DFT results

Compound & Symmetry & Case & Functional & Surface energy [J/m2] \\
\hline
zinc tin nitride & No. 156 & (11-20) face, 3.4 Å film & PET-OMat-S (machine-learned potential) & 0.94 \\